crystal  system  functional  remark  result
amorphous HfO$_{2}$ film surface with an areal OH density of 6.7/nm²  reaction [C2H2N3]* + HfCl4 → Cl* + [C2H2N3]HfCl3* at a full inhibitor layer of 1,2,4-triazole (bound by triazole + OH* → C2H2N3* + H2O; 4.2 per nm²), 1.19 nm² cell, gas at 10 Pa  transition-state theory on rev-vdW-DF2//r2SCAN+rVV10  not checked against measurements; from a constrained structure, not a true saddle; one patch of a glass that a learned potential made; with estimated vibrations  Arrhenius activation energy at 250 °C, relative to the adsorbed state 0.46 eV; log10 of the rate constant from the adsorbed state in s⁻¹ at 250 °C 8.7; log10 of the rate constant of the reverse reaction in s⁻¹ at 250 °C 8.8; log10 of the gross forward rate per site in s⁻¹ at 250 °C, not corrected for the reverse reaction 4.1
amorphous Al$_{2}$O$_{3}$ surface with 7.2 F atoms per nm²  reaction [C5H15NSi]* + HfCl4 → [C5H15NSi]·HfCl4 at a full inhibitor layer of (dimethylamino)trimethylsilane (bound by SiMe3(NMe2) → SiMe3(NMe2)*; 0.9 per nm²), 1.11 nm² cell, gas at 10 Pa  transition-state theory on rev-vdW-DF2//r2SCAN+rVV10  not checked against measurements; one patch of a glass that a learned potential made; the slab has a lower form; with estimated vibrations  log10 of the rate constant from the adsorbed state in s⁻¹ at 250 °C -9.4
clean TiN(100)  reaction [C3H4F3S]* + Ru(EtCp)2 → EtCp* + [C3H4F3S]Ru(EtCp) (Ru(EtCp)2 = bis(ethylcyclopentadienyl)ruthenium) at a full inhibitor layer of CF3C2H4SH (bound by CF3C2H4SH → C3H4SF3* + ½ H2; 5.6 per nm²), 1.78 nm² cell, gas at 10 Pa  transition-state theory on r2SCAN+rVV10  not checked against measurements; from a constrained structure, not a true saddle; with estimated vibrations  log10 of the prefactor of the reaction from the adsorbed state in s⁻¹ at 250 °C 13.5; log10 of the rate constant from the adsorbed state in s⁻¹ at 250 °C -104.0
clean Ru(0001) surface  bis(cyclopentadienyl)cobalt adsorbed on a full inhibitor layer of acetic acid (bound by AcOH → C2H3O2* + ½ H2; 7.6 per nm²), less one molecule per cell,, 1.57 nm² cell  transition-state theory on r2SCAN+rVV10  not checked against measurements; with estimated vibrations  common logarithm of k$_{des}$ in s⁻¹ for the molecularly adsorbed species leaving intact at 150 °C 12.5
clean W(110) surface  reaction [C6H6N]* + MoF6 → F* + [C6H6N]MoF5* at a full inhibitor layer of aniline (bound by aniline → C6H6N* + ½ H2; 2.7 per nm²), 1.48 nm² cell, gas at 10 Pa  transition-state theory on r2SCAN+rVV10  not checked against measurements; an unconfirmed saddle; with estimated vibrations  log10 of the prefactor of the reaction from the adsorbed state in s⁻¹ at 400 °C 13.2; log10 of the rate constant from the adsorbed state in s⁻¹ at 400 °C 4.5
amorphous SiO2 with 4.1 OH per nm²  reaction O-H* + HfCl4 → O-HfCl3* + HCl at a full inhibitor layer of (dimethylamino)dimethyl(3,3,3-trifluoropropyl)silane (bound by SiMe2(C2H4CF3)(NMe2) + H* → SiC5H10F3* + C2H7N; 2.1 per nm²), 1.45 nm² cell  rev-vdW-DF2//r2SCAN+rVV10  not checked against measurements; one patch of a glass that a learned potential made; the slab has a lower form  transition-state energy relative to the separated reactants 0.41 eV; ΔE‡ (from the adsorbed state) 0.83 eV; ΔE$_{TS}$, inhibited minus uninhibited surface, each at its best site 0.88 eV; reaction energy with the products still adsorbed, referenced to the separated reactants 0.16 eV; reaction energy between isolated reactants and isolated products 0.28 eV
clean Cu(111) surface  reaction [C6H6N]* + Ta(NtBu)(NMe2)3 → NMe2* + [C6H6N]Ta(NtBu)(NMe2)2 (Ta(NtBu)(NMe2)3 = (tert-butylimido)tris(dimethylamido)tantalum) at a full inhibitor layer of aniline (bound by aniline → C6H6N* + ½ H2; 5.4 per nm²), 1.48 nm² cell, gas at 10 Pa  transition-state theory on rev-vdW-DF2//r2SCAN+rVV10  not checked against measurements; a surface atom is drawn up, over an unknown barrier; an inhibitor lifts off the surface, over an unknown barrier; from a constrained structure, not a true saddle; the products lie above the transition state; with estimated vibrations  log10 of the net rate per site in s⁻¹ at 150 °C, ignoring competing reactions -17.2; log10 of the net rate per site in s⁻¹ at 250 °C, ignoring competing reactions -14.6; log10 of the net rate per site in s⁻¹ at 350 °C, ignoring competing reactions -13.0
Si(100)-(2×1), with one NH2 and one H on each dimer, and every NH2 on the same side of the row  reaction [C4H9S]* + Ru(tmm)(CO)3 → [C4H9S]Ru(tmm)(CO)2* + CO (Ru(tmm)(CO)3 = tricarbonyl(trimethylenemethane)ruthenium) at a full inhibitor layer of butanethiol (bound by BuSH + NH2* → C4H9S* + NH3; 3.4 per nm²), less one molecule per cell,, 1.18 nm² cell, gas at 10 Pa  transition-state theory on r2SCAN+rVV10  not checked against measurements; an unconfirmed saddle; the separated products may be too high; with estimated vibrations  log10 of the net rate per site in s⁻¹ at 150 °C, ignoring competing reactions -16.4; log10 of the net rate per site in s⁻¹ at 250 °C, ignoring competing reactions -13.3; log10 of the net rate per site in s⁻¹ at 350 °C, ignoring competing reactions -11.1
amorphous WO3 with 4.1 OH per nm² (a model of tungsten's native oxide), carrying the product of MoO2(acac)2 → MoO2(acac)* + acac*  reaction MoO2(acac)* + H2 → MoHO2* + Hacac, 1.46 nm² cell, gas at 10 Pa  transition-state theory on optB88-vdW//r2SCAN+rVV10  not checked against measurements; one patch of a glass that a learned potential made; the precursor's own reaction is doubtful  Arrhenius activation energy at 250 °C, relative to the adsorbed state 1.15 eV; log10 of the rate constant from the adsorbed state in s⁻¹ at 250 °C -0.9; log10 of the rate constant of the reverse reaction in s⁻¹ at 250 °C 12.3; log10 of the reactive uptake coefficient at 250 °C -13.8
native cobalt oxide, modelled as wurtzite CoO(0001) with 5.7 bridging OH/nm²  reaction O-H* + HfCp(NMe2)3 → O-Hf(C5H5)(NMe2)2* + HNMe2 (HfCp(NMe2)3 = (cyclopentadienyl)tris(dimethylamido)hafnium), 1.40 nm² cell, gas at 10 Pa  transition-state theory on rev-vdW-DF2//r2SCAN+rVV10  this method missed its lab check on sticking probabilities; an upper limit; no saddle was found; this method nearly closes the oxide's gap  log10 of the reactive uptake coefficient at 250 °C 0.0
clean Mo(110) surface  reaction [C4H9S]* + InCp → C5H5* + [C4H9S]In (InCp = (cyclopentadienyl)indium) at a full inhibitor layer of butanethiol (bound by BuSH → C4H9S* + ½ H2; 5.9 per nm²), 1.54 nm² cell  r2SCAN+rVV10  an unconfirmed saddle  Bader net atomic charge of the reacting Mo at the saddle point 0.13 e; Bader net atomic charge of the reacting S at the saddle point -0.69 e; Bader net atomic charge of the reacting In at the saddle point 0.46 e